With r2SCAN+rVV10, we obtain for a C atom (in C3H8AlO2; bonded to H, O and 2 C) of the adsorbed product of the step O-AlMe(OiPr)* + H2O → O-Al(OH)(OiPr)* + CH4 (earlier: AlMe2(OiPr) monomer binds at O-H and loses Me as CH4) on hydroxylated α-Al2O3(0001), with 15.3 bridging OH per nm² (coverage 0.73 per nm²) (remark: the product may have lower forms) a C–H bond length of 1.11 Å, a C–O bond length of 1.40 Å, a C-C bond length (min) of 1.52 Å, a maximum bond distance r_max(C–C) of 1.53 Å and a height above the topmost non-hydrogen atom of the adsorbate-free surface of 3.4 Å.
With rev-vdW-DF2, we obtain for H2 adsorbed on Mo(110) precovered with 2.3 PhEt per nm² (1.75 nm² cell, PhEt: ethylbenzene) (remark: it may split as it lands) a total net Bader charge summed over the adsorbate atoms of -0.21 e, a Δφ on adsorption of 0.04 eV and a highest adsorbate normal-mode frequency (harmonic approximation) of 2236 cm-1.
With harmonic transition-state theory on r2SCAN+rVV10//rev-vdW-DF2, we obtain for the reaction CH3CH2CHC* → CH3CHCHC* + H* on Sc/Si-terminated ScSi(010) (axes c < a < b) (remark: the same calculation in rev-vdW-DF2 missed its lab check on barriers; the program warned about an electronic state) a log10 of the rate constant of the forward reaction in s⁻¹ at 200 °C of 4.9, a log10 of the rate constant of the forward reaction in s⁻¹ at 300 °C of 6.3, a log10 of the rate constant of the forward reaction in s⁻¹ at 400 °C of 7.4 and a log10 of the reverse rate coefficient in s⁻¹ per surface site at 300 °C, for unit coverages of the reacting species of 4.8.
With r²SCAN, we obtain for W on Hf's site in monoclinic HfO2 (P21/c) (net spin 0 μB at charge +2 and 1 μB at charge +1) a ΔQ (+2/+1) of 1.53 amu^½ Å and a maximum atomic displacement between charge states +2 and +1 of 0.11 Å.